DFT results

- NdSmBr5 (P21/m): r2SCAN+rVV10 m*_DOS (electrons) 1.8 m_0, 300 K effective density of conduction-band states NC 6.3e+19 per cm³, energy offset of the next same-spin conduction band 0.01 eV, hole effective mass mh* 7.8 m_0, hole DOS effective mass 8.5 m_0, effective DOS Nv (T = 300 K) 6.2e+20 per cm³